First-principles data

With r2SCAN+rVV10, we obtain for Rb(H2S)(SH) (#2) a mean Bader basin volume (Rb) of 29.3 Å³, a mean Bader basin volume (H) of 5.8 Å³ and a mean Bader basin volume (S) of 33.1 Å³.

With r2SCAN, we obtain for Y5MgAu6 (#71) a mean Bader basin volume (Y) of 15.2 Å³, a mean Bader basin volume (Mg) of 7.3 Å³ and a mean Bader basin volume (Au) of 30.7 Å³.

Calculations on CaGa2Al4 (#65) with r2SCAN yield a mean Bader basin volume (Ca) of 14.5 Å³, a mean Bader basin volume (Ga) of 28.2 Å³ and a mean Bader basin volume (Al) of 15.1 Å³.

With r2SCAN+rVV10, we obtain for CaPu2Br6 (#12) a mean Bader basin volume (Ca) of 13.8 Å³, a mean Bader basin volume (Pu) of 24.6 Å³ and a mean Bader basin volume (Br) of 37.4 Å³.